Computed values

- HfO2 (space group Pca21), interstitial H next to interstitial H, charge +1, spin 1/2, about C1 symmetry, nucleus: Hf with 7 O at 2.05 to 2.22 Å, 4.63 Å from the atom with the most spin: DFT-HSE06 (remark: hardly checked against measurements for such a metal; this charge is never the stable one; the electron may be partly the host's own; the orbital term is left out, and may be large; the isotropic part lacks core polarization) isotropic ¹⁷⁷Hf hyperfine coupling a 34.9 MHz, axial ¹⁷⁷Hf hyperfine coupling b (A∥ = a + 2b) 0.94 MHz